Calculated properties

With DFT (r2SCAN), we obtain for substitutional N at the O site in amorphous InGaZnO₄ quenched at 270 K/ps (charge -1, as a nitride ion, with N bonded to Ga at 1.86 Å, Ga at 1.92 Å, In at 2.10 Å, In at 2.19 Å) (remark: a learned potential made the glass) a wavenumber of the highest harmonic normal mode of the defect in a frozen host of 762 cm⁻¹ and a net atomic charge of that N from Bader analysis of -1.55 e.